With r²SCAN, we obtain for Ga3La3Th4 (space group P6_3mc) a ΔEf of -0.3 eV/atom.
Calculations on MgSO3·5H2O (space group Cm) with r2SCAN+rVV10 yield a ΔEf of -1.3 eV/atom.
With r²SCAN, we obtain for Zr3NbMo4N8 (space group Pm) a ΔEf of -1.1 eV/atom.
With r²SCAN, we obtain for BCoNb (space group Pmmn) a ΔEf of -0.5 eV/atom.
Calculations on N3SnSr2Y (space group P2_1/m) with r²SCAN yield a ΔEf of -1.0 eV/atom.
With r2SCAN+rVV10, we obtain for Br6PoRu (space group P2/c) a ΔEf of -0.4 eV/atom.
Calculations on CoGa2O6Pt (space group I4_1/acd) with r2SCAN+U yield a ΔEf of -1.5 eV/atom.
With HSE, we obtain for Ba3InSb4Y (space group Pnma) a ΔEf of -1.1 eV/atom.
With r²SCAN, we obtain for O5SrTeTi (space group P4/mmm) a ΔEf of -2.4 eV/atom.
Calculations on Ga5O4Ru (space group P-1) with r²SCAN yield a ΔEf of -1.4 eV/atom.
Calculations on As2Ba5C (space group I4/m) with r²SCAN yield a ΔEf of -0.8 eV/atom.
Calculations on Al3GeMn (space group P-1) (spin polarization neglected) with r²SCAN yield a ΔEf of 0.1 eV/atom.
With r²SCAN, we obtain for Mg2O5Ta2 (space group R-3) (spin polarization neglected) a ΔEf of -2.8 eV/atom.
Calculations on Ge5SSe4 (space group R-3m) with r2SCAN+rVV10 yield a ΔEf of -0.2 eV/atom.
With r2SCAN+U, we obtain for NbNi3O6 (space group P-1) a ΔEf of -1.7 eV/atom.
Calculations on Sc3Sn4B (space group I-4m2) with r²SCAN yield a ΔEf of -0.3 eV/atom.